{"formula": "clean bixbyite Sc2O3(111)", "case": "ligand transfer O* + SF4 → O-SF3* + F*, which hands F to a top Sc atom (originally bonded to 5 O), 1.67 nm² slab cell", "xc": "r²SCAN+rVV10", "Bader charge of the reacting Sc atom at the transition state [e]": 2.10, "Bader charge of the reacting O atom at the transition state [e]": -1.26, "Bader charge of the reacting S atom at the transition state [e]": 2.34, "Bader charge of the reacting F atom at the transition state [e]": -0.72}